Simulation summary

Q: What does DFT-PBEsol give for Al on Ga's site in zinc-blende GaSb in F-43m (neutral)?
A: The nearest-neighbor Al–Sb distance (4 Sb atoms) is 2.66 angstrom.